Crystal; Space group; Case; Functional; Remark; Result
hexagonal boron nitride; -; B-on-N antisite adjacent to a N-on-B antisite (BN–NB), at the measured lattice, charge 0, atom: B with 2 N at 1.34 to 1.44 Å and 1 B at 1.67 Å, 1.1 Å from the defect; r²SCAN; the vacancy's electrons may be shared out unevenly; "ground-state Bader charge of B 1.52 e; change in B Bader charge relative to the perfect crystal -0.70 e"
cubic hafnium(III) nitride; Fm-3m; B dopant at an N lattice site, cation-plane coherent TB on (111),; r²SCAN; -; "Bader charge of B at the site nearest the fault plane -2.20 e; d_min(B–X) at the site nearest the fault plane, X = any neighboring atom 2.233 Å; net atomic charge of B from Bader analysis, far from the fault -2.28 e; nearest-neighbor distance of B far from the fault 2.253 Å; relaxation volume Ω_rel in the bulk-like region distant from the fault 4.5 Å3"
single B atom inserted into amorphous Ti42Si8N50; -; in one cell, at the most stable site, with nearby atoms N 1.43, N 1.46, Si 2.06, Ti 2.39, Ti 2.76 Å away; r²SCAN; "a most stable site has a host atom moved to another place, and a lower one may have been missed; a learned potential made the glass"; "Bader atomic charge q(B) 1.09 e; est. partial vol. of B -0.3 Å3; largest shift in a host atom's position (one titanium atom) 2.57 Å"
cubic molybdenum; Im-3m; brittle cleavage on a (100) plane containing an interstitial boron layer, B at the cleaved surface after relaxation, B areal density 2.52 nm⁻², i.e. 1 per 4 in-plane primitive cells, uncharged cell, interlayer spacing 1.58 Å at the cut; r²SCAN; r2SCAN probably overstates the clean faces' magnetism; "q_Bader(B) -0.92 e; minimum B-Mo distance 2.251 Å; signed perpendicular distance Δz of B above the outermost atom of the host 0.69 Å"
wurtzite aluminium nitride; P6_3mc; B atom occupying an Al lattice site adjacent to a S atom occupying a N lattice site (BAl–SN), charge -1, atom: B with 3 N at 1.68 to 1.69 Å and 2 Al at 2.19 to 2.20 Å, part of the defect; r²SCAN; -; ground-state Bader charge of B 0.76 e